Computed values

| compound | case | theory | remark | result |
|---|---|---|---|---|
| clean Si(100)-p(2×2) with buckled dimers | N atom (bonded to 2 H and N) of intact adsorbed N2H4, coverage 0.85 per nm² | HSE06 ΔSCF on r2SCAN+rVV10 geometries | at best metastable, as a reacted form is lower; less sure, as electrons probably drifted into a level that the hole pulls down | N 1s core ionization energy (relative to the vacuum level of the surface with no adsorbate, calibrated using one experimental peak) 405.49 eV |
| Ru(0001), with a full layer of H in fcc hollows | N atom (bonded to 2 H and N) of intact adsorbed N2H4, coverage 0.99 per nm² | PBEsol ΔSCF on r2SCAN+rVV10 geometries | - | N 1s XPS peak position on a Fermi-referenced binding-energy scale calibrated with one measured line 399.75 eV |
| β-Si3N4(0001) with 6.0 NH2 and 6.0 NH per nm² | surface N atom (bonded to H and Si, and to Si of the adsorbate; donating an H bond to N; level with the adsorbate-free surface's top heavy atom) beside the adsorbed product of the step N-SiH3* + H → N-SiH2* + H2 (earlier: SiH3(NiPr2) binds at N-H and loses NiPr2 as HNiPr2), coverage 0.67 per nm² | HSE06 ΔSCF on r2SCAN+rVV10 geometries | its lab check passed, but had no case like this; the product may have lower forms | N 1s core ionization energy (relative to the vacuum level of the surface with no adsorbate, calibrated using one experimental peak) 401.56 eV; XPS chemical shift of N 1s from the substrate component 1.12 eV |
| amorphous SiO2 with 4.1 OH per nm² | N atom (bonded to 2 C and Hf, and to Si of the surface) of intact adsorbed Hf(NEtMe)4, coverage 0.69 per nm² | PBEsol ΔSCF on r2SCAN+rVV10 geometries | its lab check passed, but had no case like this; one small patch, and a learned potential made the glass; the surface is metastable, as it has a lower form; at best metastable, as a reacted form is lower | N 1s core ionization energy (relative to the vacuum level of the surface with no adsorbate, calibrated using one experimental peak) 404.58 eV |
| amorphous HfO2 with 6.7 OH per nm² | N atom (bonded to 2 C and Sn; accepting an H bond from O) of intact adsorbed Sn(NMe2)4, coverage 0.84 per nm² | PBEsol ΔSCF on r2SCAN+rVV10 geometries | its lab check passed, but had no case like this; one small patch, and a learned potential made the glass; at best metastable, as a reacted form is lower; a bond of the surface opens | N 1s core ionization energy (relative to the vacuum level of the surface with no adsorbate, calibrated using one experimental peak) 403.30 eV |
| bare monoclinic ZrO2(-111) | N atom (in C6H18N3Zr; bonded to 2 C and Zr, and to Zr of the surface; N-C 1.46 to 1.47 Å, N-Zr 2.24 Å, N-surface Zr 2.32 Å) of reacted Zr(NMe2)4 (split into C6H18N3Zr (on O and Zr) and C2H6N (on Zr)), coverage 0.75 per nm² | HSE06 ΔSCF on r2SCAN+rVV10 geometries | its lab check passed, but had no case like this; other products may be lower | N 1s core ionization energy (relative to the vacuum level of the surface with no adsorbate, calibrated using one experimental peak) 403.29 eV |
| SiO2 film on the Si(001) substrate in model 3 | added N atom (bonded to 3 Si at 1.76 to 1.85 Å; 1.1 Å into the Si from the interface) at a Si dangling bond (backed by three Si, a centre of the Pb family) with N in place of the Si (charge 0; 1.1 Å into the Si from the interface) in a stack | r2SCAN ΔSCF on HSE06 geometries | atoms' shifts narrowly missed their lab check; one small model of the interface | N 1s binding energy relative to the Si valence band maximum, calibrated to one experimental peak 397.37 eV |
| clean AlN(10-10) surface | N atom (in C4H13N2Si; bonded to 2 C and Si) of reacted SiH(NMe2)3 (split into C4H13N2Si (on Al and N) and C2H6N (on Al)), coverage 1.08 per nm² | r2SCAN ΔSCF on r2SCAN+rVV10 geometries | its lab check passed, but had no case like this; other products may be lower | N 1s core ionization energy (relative to the vacuum level of the surface with no adsorbate, calibrated using one experimental peak) 403.52 eV; XPS chemical shift of N 1s from the substrate component 2.41 eV; initial-state contribution to the N 1s core-level shift relative to the substrate peak 1.52 eV; final-state (screening) contribution to the N 1s binding energy shift from the substrate line 0.89 eV |
| clean TiN(100) surface | surface N atom (bonded to 5 Ti, and to Ta of the adsorbate; 0.2 Å above the adsorbate-free surface's top heavy atom) beside intact adsorbed Ta(NMe2)5, coverage 0.86 per nm² | r2SCAN ΔSCF on r2SCAN+rVV10 geometries | its lab check passed, but had no case like this | N 1s XPS peak position on a Fermi-referenced binding-energy scale calibrated with one measured line 397.63 eV; XPS chemical shift of N 1s from the substrate component 0.41 eV; initial-state contribution to the N 1s core-level shift relative to the substrate peak 0.42 eV; final-state (screening) contribution to the N 1s binding energy shift from the substrate line -0.01 eV |
| adsorbate-free cubic-phase TaN(100) with structural distortion | N atom (bonded to 2 Ta of the surface) of reacted NF3 (split into N (on Ta) and 3 × F (on Ta)), coverage 0.65 per nm² | r2SCAN ΔSCF on r2SCAN+rVV10 geometries | its lab check passed, but had no case like this; the thin slab distorts; the surface is metastable, as it has a lower form; the slab is probably too thin, so it may be 0.4 eV off; other products may be lower | N 1s XPS peak position on a Fermi-referenced binding-energy scale calibrated with one measured line 396.44 eV; XPS chemical shift of N 1s from the substrate component -1.98 eV; initial-state contribution to the N 1s core-level shift relative to the substrate peak -2.14 eV; final-state (screening) contribution to the N 1s binding energy shift from the substrate line 0.16 eV |